First-principles data

TiHf4N5 (I4/m) / SevenNet-l3i5 (machine-learned potential) / C44 94.23 GPa / Poisson's ratio ν_H in the Hill approximation 0.302 / v_L (polycrystal) 5.842 km s⁻¹ / v_t (polycrystal) 3.112 km s⁻¹ / θ_D^el 460.7 K
TaMo6 (R-3) / EAM (force field) / C44 118.7 GPa / Poisson's ratio ν_H in the Hill approximation 0.304 / v_L (polycrystal) 6.030 km s⁻¹ / v_t (polycrystal) 3.202 km s⁻¹ / θ_D^el 423.7 K